First-principles data

Calculations on Rb2NaRh3F12 [R-3m] with r2SCAN yield an electric field gradient (EFG) Vzz at rubidium nuclei of -0.23 ×10²¹ V/m², a Rb quadrupolar asymmetry parameter ηQ of 0.00, an abs(CQ) for Rb of 0.753 MHz, a highest zero-field quadrupole resonance frequency of the Rb nuclei of 0.376 MHz, an electric field gradient (EFG) Vzz at sodium nuclei of 0.73 ×10²¹ V/m² and a Na quadrupolar asymmetry parameter ηQ of 0.00.
With r2SCAN, we obtain for Zr5CoPb3 [P63/mcm] an electric field gradient (EFG) Vzz at cobalt nuclei of -1.44 ×10²¹ V/m², a Co quadrupolar asymmetry parameter ηQ of 0.00, an abs(CQ) for Co of 14.6 MHz, a highest zero-field quadrupole resonance frequency of the Co nuclei of 3.13 MHz, an electric field gradient (EFG) Vzz at lead nuclei of -26.4 ×10²¹ V/m² and a Pb quadrupolar asymmetry parameter ηQ of 0.72.
With r2SCAN+rVV10, we obtain for Ba3YInS6 [R-3c] an electric field gradient (EFG) Vzz at barium nuclei of 4.62 ×10²¹ V/m², a Ba quadrupolar asymmetry parameter ηQ of 0.04, an abs(CQ) for Ba of 26.3 MHz, a highest zero-field quadrupole resonance frequency of the Ba nuclei of 13.2 MHz, an electric field gradient (EFG) Vzz at yttrium nuclei of -6.41 ×10²¹ V/m² and an Y quadrupolar asymmetry parameter ηQ of 0.00.
With r2SCAN, we obtain for CsHgCdF6 [C2/m] an electric field gradient (EFG) Vzz at cesium nuclei of -9.02 ×10²¹ V/m², a Cs quadrupolar asymmetry parameter ηQ of 0.05, an abs(CQ) for Cs of 0.748 MHz and a highest zero-field quadrupole resonance frequency of the Cs nuclei of 0.160 MHz.
Calculations on Rb2PbTe2 [P21/c] with r2SCAN+rVV10 yield an electric field gradient (EFG) Vzz at lead nuclei of -23.0 ×10²¹ V/m² and a Pb quadrupolar asymmetry parameter ηQ of 0.87.
With r2SCAN, we obtain for Mg2In3Bi [P-1] an electric field gradient (EFG) Vzz at bismuth nuclei of -26.1 ×10²¹ V/m², a Bi quadrupolar asymmetry parameter ηQ of 0.62, an abs(CQ) for Bi of 266 MHz and a highest zero-field quadrupole resonance frequency of the Bi nuclei of 43.0 MHz.
With r2SCAN, we obtain for BaIrZn2Sn [P4/mmm] an electric field gradient (EFG) Vzz at barium nuclei of -0.50 ×10²¹ V/m², a Ba quadrupolar asymmetry parameter ηQ of 0.00, an abs(CQ) for Ba of 2.87 MHz, a highest zero-field quadrupole resonance frequency of the Ba nuclei of 1.44 MHz, an electric field gradient (EFG) Vzz at zinc nuclei of -15.0 ×10²¹ V/m² and a Zn quadrupolar asymmetry parameter ηQ of 0.18.
Calculations on FeAl(BO3)2 [R-3] with r2SCAN+U yield an electric field gradient (EFG) Vzz at boron nuclei of 2.88 ×10²¹ V/m², a B quadrupolar asymmetry parameter ηQ of 0.00, an abs(CQ) for B of 2.82 MHz, a highest zero-field quadrupole resonance frequency of the B nuclei of 1.41 MHz, an electric field gradient (EFG) Vzz at oxygen nuclei of -7.75 ×10²¹ V/m² and an O quadrupolar asymmetry parameter ηQ of 0.41.
Calculations on CaMgCu2Ga2 [P-3m1] with r2SCAN yield an electric field gradient (EFG) Vzz at calcium nuclei of -1.26 ×10²¹ V/m², a Ca quadrupolar asymmetry parameter ηQ of 0.00, an abs(CQ) for Ca of 1.24 MHz, a highest zero-field quadrupole resonance frequency of the Ca nuclei of 0.266 MHz, an electric field gradient (EFG) Vzz at magnesium nuclei of 0.75 ×10²¹ V/m² and a Mg quadrupolar asymmetry parameter ηQ of 0.00.
Calculations on C8H5ClN2O2 [P21/c] with r2SCAN+rVV10 yield an electric field gradient (EFG) Vzz at chlorine nuclei of 35.2 ×10²¹ V/m², a Cl quadrupolar asymmetry parameter ηQ of 0.13, an abs(CQ) for Cl of 69.5 MHz and a highest zero-field quadrupole resonance frequency of the Cl nuclei of 34.8 MHz.
Calculations on Pd2Pt3Cu3 [C2/m] with r2SCAN yield an electric field gradient (EFG) Vzz at palladium nuclei of 1.37 ×10²¹ V/m², a Pd quadrupolar asymmetry parameter ηQ of 0.81, an abs(CQ) for Pd of 21.8 MHz and a highest zero-field quadrupole resonance frequency of the Pd nuclei of 5.95 MHz.
With r2SCAN, we obtain for ScTi2Sn [Cmcm] an electric field gradient (EFG) Vzz at scandium nuclei of -0.87 ×10²¹ V/m², a Sc quadrupolar asymmetry parameter ηQ of 0.00, an abs(CQ) for Sc of 4.63 MHz, a highest zero-field quadrupole resonance frequency of the Sc nuclei of 0.993 MHz, an electric field gradient (EFG) Vzz at tin nuclei of 0.90 ×10²¹ V/m² and a Sn quadrupolar asymmetry parameter ηQ of 0.76.
With r2SCAN, we obtain for Sr5Si2As [I4/mcm] an electric field gradient (EFG) Vzz at silicon nuclei of 3.78 ×10²¹ V/m², a Si quadrupolar asymmetry parameter ηQ of 0.31, an electric field gradient (EFG) Vzz at arsenic nuclei of 3.36 ×10²¹ V/m², an As quadrupolar asymmetry parameter ηQ of 0.00, an abs(CQ) for As of 25.2 MHz and a highest zero-field quadrupole resonance frequency of the As nuclei of 12.6 MHz.
Calculations on BaCuPuS3 [Cmcm] with r2SCAN yield an electric field gradient (EFG) Vzz at barium nuclei of 2.77 ×10²¹ V/m², a Ba quadrupolar asymmetry parameter ηQ of 0.58, an abs(CQ) for Ba of 15.8 MHz, a highest zero-field quadrupole resonance frequency of the Ba nuclei of 8.35 MHz, an electric field gradient (EFG) Vzz at copper nuclei of -1.70 ×10²¹ V/m² and a Cu quadrupolar asymmetry parameter ηQ of 0.44.
With r2SCAN, we obtain for Li4OsO5 [I4/m] an electric field gradient (EFG) Vzz at lithium nuclei of -0.123 ×10²¹ V/m², a Li quadrupolar asymmetry parameter ηQ of 0.42, an abs(CQ) for Li of 0.119 MHz and a highest zero-field quadrupole resonance frequency of the Li nuclei of 0.061 MHz.
Calculations on BaSi6N8 [Imm2] with r2SCAN yield an electric field gradient (EFG) Vzz at barium nuclei of 9.82 ×10²¹ V/m², a Ba quadrupolar asymmetry parameter ηQ of 0.77, an abs(CQ) for Ba of 56.0 MHz and a highest zero-field quadrupole resonance frequency of the Ba nuclei of 30.7 MHz.
Calculations on CaPtF5 [C2/c] with r2SCAN yield an electric field gradient (EFG) Vzz at calcium nuclei of -2.20 ×10²¹ V/m², a Ca quadrupolar asymmetry parameter ηQ of 0.63, an abs(CQ) for Ca of 2.17 MHz and a highest zero-field quadrupole resonance frequency of the Ca nuclei of 0.445 MHz.
With r2SCAN, we obtain for Ca4Au3Al [Pmm2] an electric field gradient (EFG) Vzz at aluminum nuclei of 2.18 ×10²¹ V/m², an Al quadrupolar asymmetry parameter ηQ of 0.04, an abs(CQ) for Al of 7.74 MHz and a highest zero-field quadrupole resonance frequency of the Al nuclei of 2.32 MHz.
With r2SCAN, we obtain for FeSbSe [P21/c] an electric field gradient (EFG) Vzz at iron nuclei of -4.82 ×10²¹ V/m², a Fe quadrupolar asymmetry parameter ηQ of 0.21, an electric field gradient (EFG) Vzz at antimony nuclei of 34.1 ×10²¹ V/m², a Sb quadrupolar asymmetry parameter ηQ of 0.28, an abs(CQ) for Sb of 448 MHz and a highest zero-field quadrupole resonance frequency of the Sb nuclei of 132 MHz.
With r2SCAN+rVV10, we obtain for NbV2Se2S4 [P3m1] an electric field gradient (EFG) Vzz at niobium nuclei of -7.60 ×10²¹ V/m², a Nb quadrupolar asymmetry parameter ηQ of 0.00, an abs(CQ) for Nb of 58.8 MHz and a highest zero-field quadrupole resonance frequency of the Nb nuclei of 9.80 MHz.
Calculations on VNi4Pt [P21/m] with r2SCAN yield an electric field gradient (EFG) Vzz at vanadium nuclei of -1.21 ×10²¹ V/m², a V quadrupolar asymmetry parameter ηQ of 0.29, an abs(CQ) for V of 1.52 MHz and a highest zero-field quadrupole resonance frequency of the V nuclei of 0.322 MHz.
With r2SCAN, we obtain for Hf3Zr2In2 [C2/m] an electric field gradient (EFG) Vzz at zirconium nuclei of -4.45 ×10²¹ V/m², a Zr quadrupolar asymmetry parameter ηQ of 0.25, an abs(CQ) for Zr of 18.9 MHz, a highest zero-field quadrupole resonance frequency of the Zr nuclei of 5.61 MHz, an electric field gradient (EFG) Vzz at indium nuclei of 6.14 ×10²¹ V/m² and an In quadrupolar asymmetry parameter ηQ of 0.76.
Calculations on strontium hydroxide iodide [C2/m] with r2SCAN yield an electric field gradient (EFG) Vzz at strontium nuclei of 7.48 ×10²¹ V/m², a Sr quadrupolar asymmetry parameter ηQ of 0.72, an abs(CQ) for Sr of 55.2 MHz, a highest zero-field quadrupole resonance frequency of the Sr nuclei of 8.80 MHz, an electric field gradient (EFG) Vzz at oxygen nuclei of 13.0 ×10²¹ V/m² and an O quadrupolar asymmetry parameter ηQ of 0.02.
With r2SCAN, we obtain for VWMn4 [F-43m] an electric field gradient (EFG) Vzz at vanadium nuclei of -1.44 ×10²¹ V/m², a V quadrupolar asymmetry parameter ηQ of 0.74, an abs(CQ) for V of 1.81 MHz, a highest zero-field quadrupole resonance frequency of the V nuclei of 0.366 MHz, an electric field gradient (EFG) Vzz at tungsten nuclei of -7.35 ×10²¹ V/m² and a W quadrupolar asymmetry parameter ηQ of 0.34.